| compound | symmetry | system | functional | remark | formation energy [eV per atom] |
|---|---|---|---|---|---|
| tetragonal Pd₂AlGa | P4/mmm, tetragonal | 2/2 superlattice | DFT-r2SCAN | - | -0.73 |
| tetragonal LaYAl₂O₆ | P4/mmm, tetragonal | 2/2 superlattice | DFT (LDA) | - | -3.68 |
| TiAu2 | I4/mmm | - | DFT (LDA) | doubtful: it includes the strain energy of another functional's geometry | -0.49 |
| hexagonal ZrPdGa | P6₃/mmc, hexagonal | - | DFT-r2SCAN | - | -0.78 |
| trigonal Sr₆Sn₂O | P3̄m1, trigonal | - | optB86b-vdW | doubtful: it includes the strain energy of another functional's geometry | -1.08 |
| Al6BiSbTe4 | P4/mmm | 1 + 1 superlattice | DFT-r2SCAN | - | -0.12 |
| tetragonal LaYMgGa | P4mm, tetragonal | - | DFT-r2SCAN | - | -0.40 |
| rhombohedral PtAuAg₂ | R3̄m, rhombohedral | 1/1 superlattice | RPA@r2SCAN | - | -0.04 |
| rhombohedral Sc₂TaNbN₄ | R3m, rhombohedral | 1/1 superlattice | DFT-HSE06 | - | -1.70 |
| orthorhombic Cu₂As₂SeS | Pmc2₁, orthorhombic | 1/1 superlattice | DFT-PBEsol | - | -0.15 |
| ScTiGa | P4/nmm | - | PET-OMat-S (machine-learned potential) | - | -0.43 |
| monoclinic Y₆AsPTe₄ | P2/m, monoclinic | 1/1 superlattice | DFT (LDA) | doubtful: it includes the strain energy of another functional's geometry | -1.57 |
| Ca2Co2SnSi | P21/m | 2 + 2 superlattice | DFT (LDA) | doubtful: it includes the strain energy of another functional's geometry | -0.50 |
| rhombohedral V₂SiGeO₄ | R3̄m, rhombohedral | 2/2 superlattice | DFT-r2SCAN | - | -1.87 |
| orthorhombic Hf₂TeSe | Pmc2₁, orthorhombic | - | LAK | doubtful: it includes the strain energy of another functional's geometry | -0.74 |
| tetragonal Cs₂Cd₂PSb | P4mm, tetragonal | - | DFT-PBEsol | - | -0.36 |
| rhombohedral Rh₂PtTi₄ | R3̄m, rhombohedral | - | DFT (LDA) | doubtful: it includes the strain energy of another functional's geometry | -0.59 |
| SiGeS4 | I-4 | 1 + 1 superlattice | optB88-vdW | doubtful: it relaxed to a cell whose proportions differ from the given one's by over 8% | -0.64 |
| hexagonal MgCrN₂ | P6₃/mmc, hexagonal | - | DFT (LDA) | doubtful: it includes the strain energy of another functional's geometry | -1.10 |
| orthorhombic WPt | Pmma, orthorhombic | - | DFT-PBEsol | - | -0.27 |
| tetragonal HfCoPdIn | P4/nmm, tetragonal | - | DFT-PBEsol | - | -0.52 |
| trigonal PtSeS | P3m1, trigonal | - | rev-vdW-DF2 | - | -0.42 |
| tetragonal PbZr₃ | I4/mmm, tetragonal | - | MS1 | doubtful: it includes the strain energy of another functional's geometry | -0.25 |
| monoclinic KAlSb | C2/m, monoclinic | - | DFT-PBEsol | - | -0.29 |